Calculated properties

With PET-OMAD-S (machine-learned potential), we obtain for GaHf<sub>4</sub>N<sub>2</sub>Zn [P-6m2] (uniaxial [11-20] strain of +2%) an energy relative to the unstrained cell of 3.619 meV/atom and a uniaxial stress, positive in tension of 3.722 GPa.
With MACE-MPA-0 (machine-learned potential), we obtain for As<sub>3</sub>RbZn<sub>4</sub> [P4/mmm] ((001)-plane biaxial strain: +0.5%) an energy relative to the unstrained cell of 0.237 meV/atom and a mean in-plane stress, positive in tension of 0.318 GPa.
With PET-OMat-S (machine-learned potential), we obtain for AgF<sub>6</sub>KPt [P312] ((0001)-plane biaxial strain: -1%) an energy relative to the unstrained cell of 0.621 meV/atom and a mean in-plane stress, positive in tension of -0.528 GPa.
With r2SCAN meta-GGA, we obtain for In5GaP3Sb3 [P3m1] (+2.4% uniaxial strain along [0001], other dimensions held) an energy relative to the unstrained cell of 5.545 meV/atom and a uniaxial stress, positive in tension of 2.468 GPa.